* HfZrO4 (space group No. 7), Sr–W complex (SrHf–WHf), polar orthorhombic phase, Hf and Zr in alternate (001) planes, charge -2, spin 1, about C1 symmetry, nucleus: Sr with 8 O at 2.26 to 3.02 Å, part of the defect, 3.71 Å from the atom with the most spin: r2SCAN on HSE06 geometries (remark: the isotropic part lacks core polarization) isotropic ⁸⁷Sr hyperfine coupling a -0.47 MHz, axial ⁸⁷Sr hyperfine coupling b (A∥ = a + 2b) -0.14 MHz